[r²SCAN-L] Sc2Ni5RhB4 (Cmmm): atomic volume = 10.8 Å^3/atom
[PBEsol] Ti4PtLi (P4/mmm): atomic volume = 16.3 Å^3/atom